Simulation summary

## Heusler Co2FeIn
RPA@PBEsol results
remark: doubtful: it includes the strain energy of another functional's geometry
formation energy: 0.00 eV per atom

## cubic ScTiMo4 (space group F-43m)
WC results
density of states within about 0.2 eV of the Fermi level: 0.794 states/eV per atom

## monoclinic ordered Ta0.5Nb0.5Pt (space group C2/m)
GGA-PBEsol results
volume: 15.9 Å³ per atom

## monoclinic Sc2GaCu3O6 (space group C2/m)
HSE06 hybrid DFT results
calculated band gap: 3.48 eV

## orthorhombic Sr2ZnO3 (space group Pnma), +1% equibiaxial strain in (100)
r2SCAN meta-GGA results
static dielectric constant: 13.6

## cubic CeHg (space group Pm-3m)
GGA-PBEsol results
lattice constant a: 3.746 Å
density: 10.77 g/cm³
mean distance to the nearest neighbour: 3.244 Å
mean distance from Ce to its 8 nearest neighbours: 3.244 Å
measured: a = 3.815 Å (CsCl type, 298 K)

## orthorhombic Pb3ZnSeTe3 (space group Amm2)
r2SCAN+SOC results
calculated band gap: 0.59 eV

## rhombohedral AgAlTe2 (silver aluminium telluride) (space group R-3m)
HSE06 hybrid DFT results
calculated band gap: 0.00 eV
measured: AgAlTe2 (chalcopyrite, I-42d): band gap 2.27 eV (300 K)